First-principles data

Compound; Symmetry; Case; Functional; Remark; Result
amorphous Ga-Zn oxide (Ga:Zn = 2:1); -; "Ga atom (bonded to 4 O; 3.26 Å from the defect) at an O vacancy holding one H (charge -1; as H on metal; the missing O was bonded to 2 Ga and 1 Zn; nearest metals Ga at 1.8 Å, Ga at 1.9 Å, Ga at 3.1 Å, Ga at 3.1 Å and Zn at 3.3 Å)"; DFT (r2SCAN); "such values missed their lab check; a learned potential made the glass; metals trap two of the electrons; the sign means little, as η is near 1"; "quadrupole coupling C_Q of ⁷¹Ga -10.5 MHz; field-gradient asymmetry η 0.99"
amorphous oxide of Ga and Zn in the atomic ratio 5:1; -; O atom (neighbours Ga at 1.81 Å (which has 4 O), Zn at 1.96 Å (4 O), Zn at 2.13 Å (6 O)), pristine structure from quench run 5; LAK ΔSCF on r²SCAN geometries; "not checked against measurements; a learned potential made the glass"; core-level O 1s binding-energy shift (relative to its element's mean in the defect-free film) -0.62 eV
(100)-(2×1) Si₀.₅Ge₀.₅ with one F on each dimer atom; -; "etch step (*Ge)GeF3 + *Ge-F → *Ge + *Ge + GeF4(g) (GeF4 leaving, with a neighbour's F; once the site has reacted with 2 F2), surface area of 1.22 nm² per cell"; r²SCAN+rVV10; "one random arrangement of the alloy; the saddle covers only a later part of the step"; zero-point correction to the activation barrier -0.02 eV
C_Si near the SiO₂/4H-SiC polar-face interfaces (model 3); -; 4.1 Å into the amorphous SiO2 from interface 1, the Si face, (0001), of 4H-SiC against SiO2, at a site bonded to 4 O, Fermi level at the VBM of 4H-SiC, against graphite and Si; hybrid DFT (HSE06); "one site in one model; includes a wider rearrangement of the stack; not checked against measurements"; formation energy (charge 0) 5.53 eV
amorphous oxide of In and Ga in the atomic ratio 2:1; -; O atom (neighbours In at 2.03 Å (which has 5 O), In at 2.07 Å (6 O), In at 2.10 Å (6 O)), pristine, quenched model 4, 1 eV broadening, energies calibrated against the measured ZnO peak; r²SCAN with a full core hole; "such values missed their lab check; a learned potential made the glass"; "onset of the O K-edge absorption (where the cross-section reaches 0.25 Mb) 531.41 eV; centroid of the O K-edge absorption (over 528 to 548 eV) 538.31 eV; peak energy of the O K-edge absorption (1st of 3 peaks) 532.8 eV; peak energy of the O K-edge absorption (2nd of 3 peaks) 539.3 eV; peak energy of the O K-edge absorption (3rd of 3 peaks) 541.0 eV"
aqueous cleavage of the Si-Sb bond of SiF3-SbH2 (a cluster model of antimony-doped silicon) by water; -; +3 explicit H2O, pure H2O, associative; ωB97M-V/SMD//B3LYP-D4; this method missed its lab check; electronic energy of the product complex relative to the separated reactants -96.1 kJ/mol
wurtzite ZnO; P63mc; Ag on Zn's site next to Mg on Zn's site, charge 0, spin 1/2, about C1 symmetry, nucleus: Zn with 4 O at 1.96 to 1.99 Å, 3.06 Å from the atom with the most spin; DD-PBE0 on HSE06 geometries; -; "quadrupole coupling eQVzz/h of ⁶⁷Zn 6.91 MHz; net spin on the atom (in its Voronoi cell) 0.004 electrons"
monoclinic hafnium dioxide; P2₁/c; Nb(Hf)–V(O) pair, charge -2, spin 1/2, on the O site with 4 Hf at a mean 2.20 Å, about C1 symmetry, nucleus: Hf with 6 O at 2.10 to 2.22 Å, 3.09 Å from the atom with the most spin; PBEsol on HSE06 geometries; -; net spin on the atom (in its Voronoi cell) 0.035 electrons
amorphous InGaZnO₄ with a low mass density of 5.53 g cm⁻³; -; O atom (neighbours Zn at 1.88 Å (which has 3 O), Ga at 1.90 Å (4 O), Zn at 1.99 Å (4 O), In at 2.21 Å (6 O)), pristine, quenched model 5, 1 eV broadening, energies calibrated against the measured ZnO peak; r²SCAN with a full core hole; "not checked against measurements; a learned potential made the glass"; "peak cross-section of the O K-edge absorption (1st of 4 peaks) 1.11 Mb; peak cross-section of the O K-edge absorption (2nd of 4 peaks) 1.19 Mb; peak cross-section of the O K-edge absorption (3rd of 4 peaks) 0.65 Mb; peak cross-section of the O K-edge absorption (4th of 4 peaks) 0.36 Mb"
reaction CO* → C* + O* on Si-terminated HfSi(210) (axes b < c < a); -; -; harmonic transition-state theory on rev-vdW-DF2; "this method missed its lab check on barriers; the surface itself rearranges"; "log10 of the forward rate constant in s⁻¹ (200 °C) -2.4; log10 of the forward rate constant in s⁻¹ (300 °C) 0.3; log10 of the forward rate constant in s⁻¹ (400 °C) 2.1; log10 of the backward rate constant in s⁻¹ (300 °C, per site at unit coverages) -8.4; log10 of the reaction probability per collision from the gas (300 °C) -4.0"
2×1-reconstructed (100) face of germanium with one hydrogen atom chemisorbed on every dimer atom; -; those unreacted Ge-H bonds that were held in place (4 per cell) around the step Ge-H* + Hf(NMe2)4 → Ge-Hf(NMe2)3* + HNMe2, in-plane cell area of 1.3 nm²; finite-field PBEsol; "not checked against measurements; the product may have lower forms; each bond is taken as a local mode"; summed infrared intensity of their stretches (after the step, field normal to the surface) 71 km/mol
HF-induced splitting of GeH(SiH₃)₂-OH (SiGe model cluster) at its Ge–O bond with H₃O⁺ as co-reactant under aqueous conditions; -; associative route in 1 M pre-associated etchant with 3 extra explicit solvent waters; ωB97M-V/C-PCM//B3LYP-D4; "this method missed its lab check; no saddle was found, so a constrained structure stands in for it"; Gibbs energy of the second transition state relative to the separated reactants (Ge-O breaks, 25 °C) 16.7 kJ/mol
GaN (gallium mononitride); -; Be(Ga)–Ca(Ga) pair, charge -1, spin 1/2, about C1 symmetry, nucleus: Ga with 4 N at 1.91 to 1.98 Å, 1.98 Å from the atom with the most spin; hybrid DFT (HSE06); the isotropic part lacks core polarization; "principal ⁶⁹Ga hyperfine value (smallest in size) -79.8 MHz; principal ⁶⁹Ga hyperfine value (middle in size) -84.7 MHz; principal ⁶⁹Ga hyperfine value (largest in size) -90.1 MHz"
adsorbed AlH(CH₃) on the Al-terminated γ-phase TiAl(110) slab with a preadsorbed Cl coverage of 8.8 nm⁻²; -; in-plane cell area 1.37 nm²; rev-vdW-DF2; "the surface itself rearranges; the layer rearranges into a lower form than its reference; the layer has a lower arrangement that the search missed; the search may have missed a lower arrangement of the layer; may include a further rebuilding of the surface; the layer is metastable"; "shortest bond from adsorbate H to surface Al 1.77 Å; Al-C bond length within the adsorbate 1.93 Å; C-H bond length within the adsorbate 1.10 Å; Al-H bond length within the adsorbate 1.64 Å"
Ta-doped HfS₂ (P3̅m1), 11.1% Ta_Hf, 1.7×10²¹ cm⁻³; -; bulk layered compound, periodic impurities in the neutral charge state, lattice vectors from r2SCAN+rVV10 before doping, SOC off; r²SCAN on r²SCAN+rVV10 geometries; not checked against measurements; "magnetic moment per dopant 0.93 μB; magnetic moment on Ta 0.36 μB; magnetic moment on Ta's neighbors 0.01 μB"
Cd-doped GaAlAs₂ (P-4m2, 6.25% of Ga sites substituted, 6.8×10²⁰ cm⁻³); -; chemically ordered alloy, periodic neutral impurities, r2SCAN lattice of the undoped host, spin-orbit coupling neglected; LAK on r²SCAN geometries; not checked against measurements; "Fermi level below the valence band edge 0.175 eV; Fermi level below the conduction band edge 1.923 eV"